First-principles data

DFT (r2SCAN) predicts that Ti₄CuRh in P4/mmm has an E_f of -0.4 eV atom⁻¹.
DFT (PBEsol) gives Sr₂PbO₂S₂ in C2/m a Debye temperature (elastic) of 257.6 K.
SCAN predicts that Li₂HCl in R3̄m (+3% (0001) biaxial strain) has a reciprocal of the direction-averaged inverse hole effective mass of 0.894 m0, a strain energy of 4.421 meV per atom and a direction-averaged in-plane stress σ_ip (positive for tension) of 2.415 GPa.
r²SCAN+D3(BJ) predicts that Ta₂MoTe₃S₃ in Cm has an E_f of -0.8 eV atom⁻¹.
PET-OMAD-S (machine-learned potential) gives YSc₃In₂N₆ in Amm2 (-1.2% (001) biaxial strain) a strain energy of 3.841 meV per atom and a direction-averaged in-plane stress σ_ip (positive for tension) of -4.288 GPa.
AM05 gives VCd₃ in Pm3̄m (uniaxial strain ∥ [110]: -1%) (remark: not the ground state) a magnetization M of 0.6 μB/atom.
GFN1-xTB (tight binding) gives InN in P6₃/mmc an energy relative to the R3m phase of 368.2 meV per atom.
hybrid DFT (HSE06) predicts that Zn₈AlGa in C2/m (-1% (001) biaxial strain) (remark: doubtful: it relaxed to a cell whose proportions differ from the given one's by over 8%) has a calculated E_gap of 0.0 eV.
In the lab, Pu2O2S (P-3m1) shows a = 3.93, c = 6.77 Å (Ce2O2S type) and a density of 9.95 g/cm³ (X-ray). DFT (PBEsol) gives Pu₂O₂S in P3̄m1 a unit cell dimension a of 3.811 angstrom, a lattice constant c of 6.544 angstrom, a ρ_calc of 11.14 g/cc and a mean NN distance of 2.400 angstrom.
DFT-LDA gives Ir₃Rh₂ in I4/mmm a density of states N(E) averaged over approximately E_F ± 0.2 eV of 1.092 states/eV per atom.
hybrid DFT (HSE06) gives KVCl₆ in F4̄3m (uniaxial strain ∥ [111]: +2%) a mean atomic volume of 30 Å³/atom.
hybrid DFT (HSE06) gives La2Ni2O7 in Fd-3m a unit cell dimension a of 10.16 angstrom, a ρ_calc of 6.417 g/cc and a mean NN distance of 2.010 angstrom.
DFT (r2SCAN) predicts that SrCaLa₂CoTe₂O₁₂ in R3 (remark: doubtful) has a reciprocal of the direction-averaged inverse hole effective mass of 8.464 m0.
hybrid DFT (HSE06) predicts that Sc3CuAu in P2/m has an E_f of -0.4 eV atom⁻¹.
vdW-DF3-opt1 gives Ca6Tl2O in Fm-3m a density of states N(E) averaged over approximately E_F ± 0.2 eV of 1.077 states/eV per atom.
DFT (PBEsol) predicts that CuMnO2 in P-1 (+2% uniaxial strain along [100], other dimensions held) has a magnetization M of 0.0 μB/atom.